* Pd7BiP2 [I4/mmm]: r2SCAN interband ε2 (3 eV) 13, interband ε2 (5 eV) 7.1